Our DFT code (PBE-D3) run on Me3GeNHMe at 200 °C finished: reaction energy ΔE on oxide = -0.57 eV, log10 of the oxide selectivity = 8.33, log10 of the exposure required for full coverage of the hole, in Pa·s = 3.82, log10 of the fractional coverage of the slower surface = -7.85
B3LYP-D3(BJ) run on BMe(SC(C)(C)C)(SC(C)C), 150 °C finished: reaction energy ΔE on oxide = -0.59 eV
PySCF (B3LYP, small basis) run on (dimethylamino)(methyl)silane at 300 °C finished: reaction energy ΔE on oxide = -0.61 eV, log10 of the oxide selectivity = 7.61, log10 of the fractional coverage of the slower surface = -7.13
B3LYP-D3(BJ) run on (dimethylamino)trimethylgermane at 320 °C finished: reaction energy ΔE on oxide = -0.65 eV